low-density a-InGaZnO4 (ρ = 5.53 g/cm³), In atom (bonded to 6 O; 3.40 Å from the defect) at interstitial H (charge -1; as H on metal; nearest metals In at 1.8 Å, In at 2.0 Å, In at 3.3 Å, Zn at 3.4 Å and Ga at 3.4 Å); DFT-r2SCAN (remark: such values missed their lab check, which had only other elements; a learned potential made the glass; usually not the lowest form at this charge; the sign means little, as η is near 1); quadrupole coupling C_Q of ¹¹⁵In: 198 MHz; field-gradient asymmetry η: 0.92